First-principles data

According to r2SCAN molecular dynamics, one impact of a neutral 50 eV Ar atom on bare Cu(111) (incident at 55° from the normal, on a line that passes 1.26 Å from Cu at the top and 0.38 Å from Cu at the top, slab at 0 K, depths below the host's highest atom, negative above it) (remark: one trajectory, not a mean) has a kinetic energy (KE) of the substrate atoms at a simulation time of 129.7 fs of 4.42 eV and a kinetic energy (KE) of the substrate atoms at a simulation time of 171.6 fs of 4.40 eV.